Within SevenNet-l3i5 (machine-learned potential), a carbon-for-nitrogen substitution in La2ZnN2 in I4/mmm (1 out of 10) is found to have a substitutional energy of 2.66 eV.
Within HSE06, CsRbNbVN4 in F-43m is found to have a bulk modulus K of 112 GPa.
Within LDA, a neutral bismuth antisite on the sodium site in NaBiTi2O6 in R3 (40-site supercell, all Δμ = 0 relative to the elemental phases) (remark: doubtful: it includes the strain energy of another functional's geometry) is found to have an E_form of 3.84 eV.
Pd7CuAs2 in I4/mmm was studied in HSEsol, where its DOS near E_F (about ±0.2 eV) equals 0.349 states/eV per atom.
Within HSE12, As substituting for Te (site 3 of 5) in a sheet of In2Ga4Te5Se (1 in 15) (remark: doubtful) is found to have a net magnetic moment of the simulation cell (spin only) of 1 Bohr magnetons.
Within r²SCAN, a chromium-for-boron substitution in chalcopyrite CuBSe2 (1 out of 10) is found to have an a-axis lattice constant of 5.288 Å, a c lattice constant of 9.932 Å, a ⟨d⟩ from the doped site to its 4 NNs of 2.392 Å and a ΔV/V (per-atom volumes) of 2.734 %.
Within PBEsol, In8GaBi2 in Immm is found to have a DOS near E_F (about ±0.4 eV) of 0.441 states/eV per atom.
A neutral cobalt antisite on the manganese site (site 2 of 2) in Mn6IrCo in P-6m2 (24-site supercell, all Δμ = 0 relative to the elemental phases) was studied in PET-OMat-S (machine-learned potential), where its E_form equals 0.29 eV.
Within r2SCAN+D3(BJ), a freestanding sheet of NbSe2I2 in C2/m (number of layers: 1) is found to have a formation enthalpy of -0.75 eV/atom.
In4AlAs3Sb2 in Cm was studied in PBEsol, where its mean atomic volume equals 29.4 Å³ per atom.
Within MACE-MPA-0 (machine-learned potential), Ti2VPt in Ama2 is found to have a bulk modulus K of 168 GPa.
Li5AgI6 in P31m was studied in PBEsol, where its average electronic part of the relative permittivity equals 3.569, its mean long-wavelength refractive index equals 1.889 and its Δn (n_e − n_o) equals 0.012.
a (110)-oriented YTaO4 surface in Pmn2_1 (9.7-Å-thick slab) was studied in HSE06 (remark: doubtful: the cells may differ in a second way, such as a distortion that only some of them made, so their differences needn't come from the stated change), where its surface energy per unit area equals 0.57 J m⁻².
A nitrogen-for-oxygen substitution (5-fold site) in Rb3FeO3 in C2/m (1 out of 12) was studied in r²SCAN, where its net magnetic moment of the simulation cell (spin only) equals 1 Bohr magnetons and its largest atomic spin magnetic moment equals 3.674 Bohr magnetons.
A sheet of MgS2C2O6F6 in R-3 (1 layer) was studied in rVV10, where its electron affinity equals 1.57 eV.
Within r²SCAN, MgCuPI in Pmm2 is found to have an a-axis lattice constant of 3.708 Å, a b-axis lattice constant of 4.304 Å and a c lattice constant of 6.465 Å.